{"formula": "TiNb2Al9", "sg": "Fmmm", "case": "O_{i}^{0} defect, 36-atom cell, μi = μi(pure element)", "xc": "PBEsol", "ΔEf [eV]": -1.96}
{"formula": "TaMoSSe3", "sg": "P3m1", "case": "Ta_{i}^{0} defect, 48-site supercell", "xc": "rVV10", "average DOS within approximately ±0.4 eV of the Fermi level [states/eV per atom]": 0.358}
{"formula": "Y8P3Te4Se", "sg": "R-3m", "xc": "r2SCAN+SOC", "average DOS within approximately ±0.4 eV of the Fermi level [states/eV per atom]": 0.360}
{"formula": "SnPtS3Te", "sg": "Cm", "case": "Bi substituting for Te (site 1 of 2), 1 in 4", "xc": "HSE06+D3(BJ)", "average DOS within approximately ±0.4 eV of the Fermi level [states/eV per atom]": 0.114}
{"formula": "MgGa2GeN4", "sg": "Amm2", "xc": "PBEsol", "median of the optical transition energies [eV]": 6.733}
{"formula": "Zr5SnSb2", "sg": "C2/c", "case": "Zn_{Sn} defect, substituted fraction x = 1/4", "xc": "AM05", "average DOS within approximately ±0.4 eV of the Fermi level [states/eV per atom]": 0.770}
{"formula": "ordered PtS0.75Se1.25", "case": "2D form", "xc": "vdW-DF2", "remark": "doubtful", "ionisation energy [eV]": 5.91}
{"formula": "Pt3SeTe5", "sg": "P31m", "case": "neutral Te vacancy (site 2 of 2), 27-atom cell", "xc": "PBEsol", "average DOS within approximately ±0.4 eV of the Fermi level [states/eV per atom]": 0.424}
{"formula": "MgRhPdZn(110) slab", "sg": "F-43m", "case": "slab thickness = 6.4 Å", "xc": "r2SCAN", "vacuum work function [eV]": 4.42}
{"formula": "Y3GeTe2(10-10) slab", "sg": "P-3m1", "case": "slab thickness = 11.0 Å", "xc": "HSE06", "theoretical energy band gap [eV]": 0.00}
{"formula": "NbNi14Zn", "sg": "P4/mmm", "case": "Ru_{Ni} defect (site 4 of 5), substituted fraction x = 1/28", "xc": "PBEsol", "average DOS within approximately ±0.4 eV of the Fermi level [states/eV per atom]": 1.380, "degree of spin polarisation around EF [%]": -37.79, "total magnetic moment per cell [Bohr magnetons]": 10.72, "maximum atom-resolved spin moment [Bohr magnetons]": 0.705}
{"formula": "Ni4ZnAl3(110) slab", "sg": "P4/mmm", "case": "slab thickness = 10.1 Å", "xc": "HSE06", "vacuum work function [eV]": 4.80}
{"formula": "Ca2BiSbO6", "sg": "R3", "case": "Ca_{Sb}^{0} defect, 40-site supercell", "xc": "optB86b-vdW", "total magnetic moment per cell [Bohr magnetons]": 3, "maximum atom-resolved spin moment [Bohr magnetons]": 0.261}
{"formula": "RhZn2Ga", "sg": "P63/mmc", "case": "(0001) surface, 15.8 Å film", "xc": "LDA", "remark": "doubtful: it includes the strain energy of another functional's geometry", "surface energy σ [J/m^2]": 1.26}
{"formula": "Rb2MnCl6", "sg": "Fm-3m", "case": "O_{Cl} defect, substituted fraction x = 1/24", "xc": "r2SCAN", "total magnetic moment per cell [Bohr magnetons]": 11, "maximum atom-resolved spin moment [Bohr magnetons]": 3.008}
{"formula": "Sc4Cu4Al4InSn3", "sg": "Immm", "xc": "r2SCAN", "atomic volume [A^3/atom]": 17.8}
{"formula": "USbAsO6", "sg": "Cm", "case": "2D form, thickness of 2 layers", "xc": "HSE06+D3(BJ)", "remark": "doubtful", "ionisation energy [eV]": 6.09}
{"formula": "VNiGa", "sg": "P63/mmc", "xc": "PBEsol", "second-order elastic constant C33 [GPa]": 275.5, "second-order elastic constant C44 [GPa]": 54.64, "Voigt-Reuss-Hill Poisson ratio ν_VRH": 0.322, "longitudinal wave speed cL in a polycrystal [km s⁻¹]": 5.999, "vt (polycrystal) [km s⁻¹]": 3.072, "Debye temperature derived from elastic moduli [K]": 443.3}
{"formula": "Pd4BiSe", "sg": "C2/m", "case": "Mn substituting for Pd (next to 1 Bi, 7 Pd and 3 Se), 1 in 16", "xc": "r2SCAN", "average DOS within approximately ±0.4 eV of the Fermi level [states/eV per atom]": 0.480, "degree of spin polarisation around EF [%]": -1.67, "total magnetic moment per cell [Bohr magnetons]": 4.089, "maximum atom-resolved spin moment [Bohr magnetons]": 4.221}
{"formula": "Ti4Al5", "sg": "I4/mmm", "xc": "r2SCAN", "average DOS within approximately ±0.4 eV of the Fermi level [states/eV per atom]": 0.730}
{"formula": "AlNbCN(11-20) slab", "sg": "P3m1", "case": "slab thickness = 4.8 Å", "xc": "HSE06", "vacuum work function [eV]": 3.41}
{"formula": "Rb2MgMnF6", "sg": "Fm-3m", "case": "Ca_{Mg} defect, substituted fraction x = 1/4", "xc": "PBEsol", "total magnetic moment per cell [Bohr magnetons]": 20, "maximum atom-resolved spin moment [Bohr magnetons]": 4.370}
{"formula": "CuP2 (copper diphosphide)", "sg": "P2_1/c", "case": "(001)-oriented surface, slab thickness = 13.7 Å", "xc": "PBEsol+D3(BJ)", "conduction band minimum below the vacuum level [eV]": 5.20}
{"formula": "TaMo23Ir8", "sg": "I-4m2", "xc": "r2SCAN+rVV10", "average DOS within approximately ±0.4 eV of the Fermi level [states/eV per atom]": 1.004}